formula & symmetry & method & ΔH$_{mix}$ relative to Ga$_4$AsSb$_3$ (Pmm2) and Al$_4$AsSb$_3$ (Pmm2) [meV/atom] \\
\hline
Al2Ga2AsSb3 & Pmm2 & optB88-vdW & 4.888 \\